DFT results

[DFT-LDA] SnPbRb2GeSe4 (Cm, monoclinic) (remark: doubtful: it includes the strain energy of another functional's geometry): mixing energy relative to Rb2PbSn2Se4 and Rb2PbGe2Se4 in the C2/m structure = -3.919 meV atom⁻¹